## ordered Ga0.4Al0.6P in #119
GFN1-xTB (tight binding) results
cell volume per atom: 21.8 Å³ per atom